DFT results

Co4LuY3 [#8], at 7.5 GPa / PET-MAD-S 1.6 (machine-learned potential) / lowest ω_opt(Γ) (< 0 if imaginary): 88.44 1/cm